Calculated properties

1. CaLa2Ti (P-3m1, No. 164): GGA-PBE mean atomic volume 32.5 Å³/atom
2. Sr2VSnS6 (P-3m1, No. 164), at 4.5 GPa: PET-OMat-S (machine-learned potential) mean atomic volume 21.4 Å³/atom